| Formula | Space group | Theory | Remark | Energy relative to the composition-weighted average of LaIr$_{2}$O$_{6}$ and LaRh$_{2}$O$_{6}$ in their P$\bar{3}$1m forms [meV per atom] |
|---|---|---|---|---|
| LaIrRhO6 | P312 | hybrid DFT (HSE06) | not the ground state; doubtful: it includes the strain energy of another functional's geometry | -47.13 |